{"compound": "orthorhombic LuAlO3 (lutetium orthoaluminate)", "space_group": "Pnma, orthorhombic", "system": "n-type carriers", "method": "HSE06+SOC", "highest power factor normalised by the relaxation time at 300 K [×10¹⁰ W/(m K² s)]": 2.9, "highest power factor normalised by the relaxation time at 600 K [×10¹⁰ W/(m K² s)]": 10, "highest power factor normalised by the relaxation time at 900 K [×10¹⁰ W/(m K² s)]": 21}
{"compound": "trigonal CdSb2O6", "space_group": "P-31m, trigonal", "system": "p-type carriers", "method": "r2SCAN+SOC", "highest power factor normalised by the relaxation time at 300 K [×10¹⁰ W/(m K² s)]": 25, "highest power factor normalised by the relaxation time at 600 K [×10¹⁰ W/(m K² s)]": 38, "highest power factor normalised by the relaxation time at 900 K [×10¹⁰ W/(m K² s)]": 45}